Simulation summary

HfTiO4 (P21/m), (010) surface, 3.6 Å film by DFT (PBEsol) -> ionization potential (IP) 7.9 eV
rhombohedral Pb<sub>5</sub>SSe<sub>2</sub>Te<sub>2</sub> (R3m), (010)-oriented surface, 4.4 Å film by DFT (PBEsol) -> ionization potential (IP) 4.8 eV
boron nitride (BN), tin-on-boron substitution (Sn<sub>B</sub>) in a sheet, under +1.6% of biaxial strain in its plane, 1 in 16 by HSE06@PBE (remark: doubtful) -> ionization potential (IP) 6.0 eV
monoclinic Ge<sub>2</sub>STe (Cm), (010)-oriented surface, 4.0 Å film by revPBE -> ionization potential (IP) 4.9 eV
gallium monophosphide (GaP), (110) surface slab, about 10 Å thick by DFT (PBEsol) -> ionization potential (IP) 5.3 eV
monoclinic BiSbS<sub>3</sub> (Cm), atomically thin sheet, 1 layer by HSE06 hybrid DFT -> ionization potential (IP) 6.7 eV
orthorhombic indium aluminum antimonide In<sub>4</sub>AlSb<sub>5</sub> (Imm2), (100)-oriented surface, 6.9 Å film by DFT (PBEsol) -> ionization potential (IP) 4.7 eV
cubic trilithium antimonide, (110)-oriented surface, 13.9 Å film by HSEsol -> ionization potential (IP) 4.3 eV; vs observed: Li3Sb (α, Na3As type, P63/mmc): ionisation energy 3.9 eV (photoemissive threshold)
chalcopyrite ZnGeAs2 (I-42d), (110) surface, 4.0 Å film by DFT-LDA -> ionization potential (IP) 5.5 eV
orthorhombic InAl<sub>2</sub>As<sub>2</sub>Sb (Imm2), (100)-oriented surface, 8.4 Å film by r2SCAN+D3(BJ) -> ionization potential (IP) 5.2 eV
rhombohedral Al<sub>5</sub>PAs<sub>4</sub> (R3m), (11-20)-oriented surface, 8.0 Å film by DFT (PBE) -> ionization potential (IP) 5.4 eV
orthorhombic CdSbS<sub>2</sub>Cl (Pnma), (001)-oriented surface, 19.2 Å film by DFT (PBE) -> ionization potential (IP) 5.4 eV
InTeI, antimony-on-tellurium substitution (Sb<sub>Te</sub>) in a sheet, 25% Sb by r2SCAN meta-GGA (remark: doubtful: the cell isn't fully relaxed) -> ionization potential (IP) 5.8 eV
orthorhombic Ti<sub>2</sub>N<sub>2</sub>O (Cmc2<sub>1</sub>), (010)-oriented surface, 9.0 Å film by DFT (PBEsol) -> ionization potential (IP) 4.7 eV
monoclinic molybdenum(IV) selenide (MoSe<sub>2</sub>) (P2<sub>1</sub>/m), atomically thin sheet, 2 layers by r2SCAN+D3(BJ) -> ionization potential (IP) 5.4 eV
4H-carborundum, (10-10)-oriented surface, 5.4 Å film, hydrogen-capped by DFT (PBE) -> ionization potential (IP) 5.1 eV
monoclinic Cd<sub>2</sub>P<sub>3</sub>I (C2/c), (001)-oriented surface, 7.4 Å film by DFT (PBEsol) (remark: doubtful: a missing or small moment may come from starting with too little spin, or none) -> ionization potential (IP) 4.8 eV
monoclinic magnesium zinc chloride MgZnCl<sub>4</sub> (C2/m), atomically thin sheet, 4 layers by HSE06@PBE -> ionization potential (IP) 8.9 eV
Sb4SeTe5 (C2/m), (010) surface, 4.2 Å film by r2SCAN meta-GGA -> ionization potential (IP) 5.2 eV
rhombohedral GaAlPSb (R3m), (11-20)-oriented surface, 8.3 Å film by rSCAN -> ionization potential (IP) 5.3 eV
tetragonal Pb<sub>4</sub>SSe<sub>3</sub> (P4/mmm), (110)-oriented surface, 12.1 Å film by DFT (PBEsol) (remark: doubtful: the k-points may have missed a band edge, or a crossing of bands) -> ionization potential (IP) 4.5 eV
Ga2TeSe (P3m1), sheet, 1 layer by PBE+D3(BJ) (remark: doubtful) -> ionization potential (IP) 5.1 eV
orthorhombic titanium tin sulfide TiSnS<sub>4</sub> (Imma), (110)-oriented surface, 10.2 Å film by DFT (PBE) -> ionization potential (IP) 6.3 eV
monoclinic zirconium titanate (ZrTiO<sub>4</sub>) (P2<sub>1</sub>), (100)-oriented surface, 9.7 Å film by DFT (PBE) -> ionization potential (IP) 7.0 eV